Computed values

- B₃InN₄ (space group P4̄3m): DFT (PBEsol) (remark: without LO-TO splitting) highest phonon wavenumber at q = 0 (without LO–TO splitting) 994 cm^-1
- CrHf₂Mn₃ (space group R3̄m): DFT (PBEsol) E_form -0.25 eV per atom
- H₄PdSr₂ (space group I4/mmm): hybrid DFT (HSE06) calculated lowest direct band-gap energy E_dir 1.902 eV
- C₄Ge₂Pb₅Sn (space group P1): DFT (r2SCAN) mean nearest-neighbour (NN) distance of tin for a coordination number of 2 2.228 Å
- Cd2Ge2AsP3 (space group C2), -2% uniaxial strain along [100]: hybrid DFT (HSE06) calculated E_g 1.37 eV
- FeIr2Rh (space group I-4m2), at 6 GPa: DFT (LDA) net magnetization 0.27 μB/atom
- Ba₃Sr (space group Cmmm): DFT (LDA) density of states N(E) averaged over approximately E_F ± 0.2 eV 1.215 states/eV per atom
- CoNbSi (space group F4̄3m), under uniaxial strain of +1.5% in the [111] direction: DFT (r2SCAN) E_strain 2.798 meV atom⁻¹, uniaxial tensile stress (negative in compression) 4.275 GPa
- Br₄I₂Rb₂Se (space group C2/m): DFT (LDA) (remark: doubtful) hole effective mass (harmonic mean over directions) 1.063 m₀
- PtRuW₂ (space group Amm2): DFT (r2SCAN) total EPC strength λ 0.843, electronic mean free path at T = 300 K 2.323 nm
- SrPd2As2 (space group I4/mmm): DFT (r2SCAN) E_form -0.85 eV per atom
- Mo₄TaTi₃ (space group Pmmm): r2SCAN+SOC mean atomic volume 15.9 Å3/atom